{"formula": "As3SSc4", "sg": "Cmmm", "xc": "DFT-r2SCAN", "formation energy from the elements [eV/atom]": -1.78}
{"formula": "Ba2HgMgO4", "sg": "P2/m", "xc": "DFT-PBEsol", "remark": "doubtful", "hole effective mass (harmonic mean over directions) [mₑ]": 1.327}